First-principles data

When the neutral point defect P_As (next to 3 Ga and 1 In) in In3Ga2P2As3 in Cm, No. 8 (30-atom supercell, referenced to the pure elements) is calculated with MACE-MPA-0 (machine-learned potential), the formation energy is 0.00 eV.
When the neutral point defect V_Hg in MgHgS2 in I-42d, No. 122 (40-atom supercell, referenced to the pure elements) is calculated with r²SCAN, the formation energy is 3.60 eV.
When a neutral Al-on-Cu antisite in Cu2Al5 in R-3m (49-atom cell, Al-rich) is calculated with rev-vdW-DF2 (remark: doubtful: it includes the strain energy of another functional's geometry), the formation energy is 0.11 eV.
We ran PET-OMat-S+D3(BJ) (machine-learned potential) on a neutral Li vacancy in LiF2H in P63/mmc (32-atom cell, from the pure elements) and found that its formation energy is 6.69 eV.
We ran PET-OMat-S (machine-learned potential) on the neutral point defect Zn_i in CaPt2ZnSi in P4/nmm, No. 129 (30-atom supercell, referenced to the pure elements) and found that its formation energy is 1.87 eV.
When the neutral point defect Zn_Al in BaZn2Al in R-3m, No. 166 (32-atom supercell, referenced to the pure elements) is calculated with N12 (remark: doubtful: it includes the strain energy of another functional's geometry), the formation energy is 0.00 eV.
We ran r²SCAN on a neutral Sb-on-Bi antisite in Ga2SbBi in P-4m2 (32-atom cell, from the pure elements) and found that its formation energy is -0.43 eV.
We ran r²SCAN on the neutral point defect V_Mo (site 1 of 7) in Ti3Mo13 in Amm2, No. 38 (32-atom supercell, Ti-rich conditions) and found that its formation energy is 3.41 eV.
We ran r²SCAN on a neutral Ti vacancy (site 2 of 2) in SrPbTi2O6 in C2/m (40-atom cell, from the pure elements) and found that its formation energy is 11.74 eV.
We ran PBEsol on the neutral point defect V_P (next to 2 Al and 2 Ga) in GaAl2P2As in Cm, No. 8 (36-atom supercell, referenced to the pure elements) and found that its formation energy is 3.63 eV.
We ran PET-OMat-S (machine-learned potential) on the neutral point defect V_Sr (9-fold site) in Sr3Pd2As3 in P21/m, No. 11 (32-atom supercell, referenced to the pure elements) and found that its formation energy is 2.92 eV.
We ran HSE06 on the neutral point defect V_Y in YInSe2 in R3m, No. 160 (28-atom supercell, referenced to the pure elements) (remark: doubtful: it includes the strain energy of another functional's geometry) and found that its formation energy is 4.95 eV.